PBEsol + harmonic transition-state theory on rescaled r²SCAN geometries and vibrations run on RuAl (Pm-3m), N diffusing interstitially, P_N2 = 1 bar, hypothetical dilute solution with compound formation suppressed (remark: not checked against measurements) finished: log10 P (permeability in atoms/m/s, T = 100 °C) = -11.8, log10 P (permeability in atoms/m/s, T = 400 °C) = 1.5, log10 P (permeability in atoms/m/s, T = 800 °C) = 7.8
r2SCAN meta-GGA run on YAl3N4 (Cm), P on N's site, an ordered alloy, on the 2a site with 4 Al neighbours at a mean 2.02 Å (remark: this charge state isn't settled) finished: r_min(P–N), charge state q = +3 = 1.67 Å, Δr(P) from the lattice site, q = +3 = 0.24 Å, r_min(P–N), charge state q = +2 = 1.74 Å, Δr(P) from the lattice site, q = +2 = 0.16 Å
r²SCAN+rVV10 run on methyl-terminated amorphous SiO2 with residual OH (2.8 Si-CH3 and 1.4 OH per nm²), a model of SiOCH, tricarbonyl(trimethylenemethane)ruthenium adsorbed on a full inhibitor layer of methanesulfonic acid (bound by MeSO3H + OH* → CH3SO3* + H2O; 0.7 per nm²), 1.45 nm² supercell (remark: one patch of a glass that a learned potential made; the slab may have a lower form) finished: shortest adsorbate–surface H–Si distance (H of the adsorbate, Si of the surface) = 2.92 Å, vertical distance of the precursor's Ru above the undisturbed layer's highest heavy atom = 0.9 Å, net Bader charge on the adsorbed molecule = 0.00 e
HSE06 hybrid DFT run on LiIrSn4 (I4/mcm), r2SCAN structure finished: average Fermi velocity = 6.96 ×10⁵ m/s